DFT results

Crystal; System; Functional; Remark; log10(rate/s⁻¹) per free site from the gas at 1 Torr, 100 °C; log10(rate/s⁻¹) per free site from the gas at 1 Torr, 200 °C; log10(rate/s⁻¹) per free site from the gas at 1 Torr, 300 °C; log10(rate/s⁻¹) per free site from the gas at 1 Torr, 400 °C; log10[k(100 °C)/s⁻¹], starting from the adsorbed state; log10[k(200 °C)/s⁻¹], starting from the adsorbed state
alpha-cristobalite SiO2 (101) surface, single silanol coverage 4.9 /nm²; "reaction O-Hf(C5H5)(NMe2)2* + NH3 → O-Hf(NH2)(NMe2)2* + CpH (co-reactant's ligand exchange; following O-H* + HfCp(NMe2)3 → O-Hf(C5H5)(NMe2)2* + HNMe2; the grafted Hf is bonded to one O of the surface), 1.63 nm² cell"; transition-state theory on RPBE//r2SCAN+rVV10; "r2SCAN+rVV10 missed its lab check on barriers; a barrierless path may exist; a higher saddle may lie on the way; the products lie above the transition state"; -10.7; -7.9; -6.0; -4.6; -3.7; -0.2